Simulation summary

## Pt4Ni5Fe2 in No. 12
r2SCAN results
mean Bader charge (Fe): 0.73 e
mean Bader charge (Ni): 0.15 e
mean Bader charge (Pt): -0.56 e

## Yb6RuO12 in R-3
r2SCAN results
mean Bader charge (Yb): 2.18 e
mean Bader charge (Ru): 2.15 e
mean Bader charge (O): -1.27 e

## Ir2Ho5 in No. 15
r2SCAN results
mean Bader charge (Ho): 1.14 e
mean Bader charge (Ir): -2.86 e

## Ta8Pt in Fmmm
r2SCAN results
mean Bader charge (Ta): 0.23 e
mean Bader charge (Pt): -1.82 e

## RhY6Te5 in No. 12
r2SCAN+rVV10 results
mean Bader charge (Y): 1.68 e
mean Bader charge (Rh): -2.88 e
mean Bader charge (Te): -1.44 e

## GaNiDy3S7 in No. 173
r2SCAN results
mean Bader charge (Dy): 1.99 e
mean Bader charge (Ni): 0.81 e
mean Bader charge (Ga): 1.32 e
mean Bader charge (S): -1.16 e

## Zn6Cu6Y in No. 71
r2SCAN results
mean Bader charge (Y): 1.71 e
mean Bader charge (Cu): -0.29 e
mean Bader charge (Zn): 0.00 e

## Sc3GaO6 in R-3
r2SCAN results
mean Bader charge (Sc): 2.10 e
mean Bader charge (Ga): 2.00 e
mean Bader charge (O): -1.38 e

## Ba2CuIr3O12 in P-1
r2SCAN+U results
mean Bader charge (Ba): 1.68 e
mean Bader charge (Cu): 1.25 e
mean Bader charge (Ir): 2.21 e
mean Bader charge (O): -0.94 e

## Ga4Pt4Ca3 in No. 217
r2SCAN results
mean Bader charge (Ca): 1.44 e
mean Bader charge (Pt): -1.37 e
mean Bader charge (Ga): 0.29 e

## Mo2AgRb3O8 in No. 164
r2SCAN results
mean Bader charge (Rb): 0.88 e
mean Bader charge (Ag): 0.77 e
mean Bader charge (Mo): 2.64 e
mean Bader charge (O): -1.09 e

## KZn3(CO3)4 in R32
r2SCAN results
mean Bader charge (K): 0.87 e
mean Bader charge (Zn): 1.50 e
mean Bader charge (C): 2.40 e
mean Bader charge (O): -1.24 e

## C12H10N2O4SZn in No. 15
r2SCAN+rVV10 results
mean Bader charge (N): -1.36 e
mean Bader charge (H): 0.11 e
mean Bader charge (Zn): 1.33 e
mean Bader charge (C): 0.16 e
mean Bader charge (O): -1.41 e
mean Bader charge (S): 4.05 e

## FeAgBr4 in No. 112
r2SCAN+U+rVV10 results
mean Bader charge (Ag): 0.51 e
mean Bader charge (Fe): 1.41 e
mean Bader charge (Br): -0.48 e

## Cr2MnNa2O6 in No. 12
r2SCAN+U results
mean Bader charge (Na): 0.88 e
mean Bader charge (Mn): 1.97 e
mean Bader charge (Cr): 1.83 e
mean Bader charge (O): -1.23 e

## Zr4IrCu in P4/mmm
r2SCAN results
mean Bader charge (Zr): 0.85 e
mean Bader charge (Ir): -1.93 e
mean Bader charge (Cu): -1.21 e